Calculated properties

Q: What does HSE06, as a correction to r²SCAN+rVV10 give for the (001) surface of Bi2O(SeO3)(SeO4) in P21/c?
A: The ionisation potential at the HSE06 level is 9.43 eV and the HSE06 electron affinity is 5.26 eV.

Task: estimate the r²SCAN+U result for Mg8Ni15PdO24 in Cmm2.
Answer: modulus of rigidity (G) 113 GPa and Young's modulus 283 GPa